Simulation summary

Task: estimate the r2SCAN result for Mg3V5B12 (P-6m2, no. 187).
Answer: ħω_p (minimum over directions) 2.67 eV, largest principal plasma frequency 5.12 eV, RMS Fermi velocity v_F,rms 4.49 10⁵ m/s, resistivity–mean free path product 12.0 10⁻¹⁶ Ω m², best-axis ρλ product 9.0 10⁻¹⁶ Ω m² and worst-axis ρλ product 38.7 10⁻¹⁶ Ω m²

Task: estimate the r2SCAN result for rock-salt TiN (Fm-3m, no. 225).
Answer: ħω_p (minimum over directions) 7.86 eV, largest principal plasma frequency 7.86 eV, RMS Fermi velocity v_F,rms 7.40 10⁵ m/s, resistivity–mean free path product 6.0 10⁻¹⁶ Ω m², best-axis ρλ product 6.0 10⁻¹⁶ Ω m² and worst-axis ρλ product 6.0 10⁻¹⁶ Ω m²